Computed values

| Compound | Symmetry | System | Functional | Remark | Result |
|---|---|---|---|---|---|
| C10H4N2S2 | P-1, #2 | at a pressure of 2 GPa | r²SCAN+D3(BJ) | - | theoretical band gap 1.59 eV |
| SnPb5SeTe5 | Cm | - | r²SCAN | - | density 7.703 g/cm³; mean distance to the nearest neighbour 3.145 Å; lattice constant a 23.69 Å; lattice constant b 4.561 Å; lattice constant c 7.922 Å; β of the conventional cell 109.5 ° |
| Sc4GeSe3 | P2/c, #13 | - | r²SCAN | - | density 4.902 g/cm³; mean distance to the nearest neighbour 2.686 Å; lattice constant a 6.740 Å; lattice constant b 7.773 Å; lattice constant c 6.712 Å; β of the conventional cell 109.5 ° |
| Si2Ge3C | P3m1 | - | r²SCAN+SOC | - | formation energy 0.40 eV per atom |
| LiScPdNi | F-43m, #216 | - | GGA-PBEsol | - | density 6.265 g/cm³; mean distance to the nearest neighbour 2.653 Å; lattice constant a 6.128 Å; mean distance from the Li site to its 8 nearest neighbours 2.653 Å |
| BaSrPb2Se4 | P2/m | - | PET-MAD-S 1.6 (machine-learned potential) | without LO-TO splitting | highest zone-center phonon frequency 151 cm⁻¹ |
| Mn3AlB4 | Pmmm, #47 | - | TM | - | net magnetic moment 0.28 μB per atom |
| Ti2S | P63/mmc, #194 | - | r²SCAN | - | formation energy -1.11 eV per atom |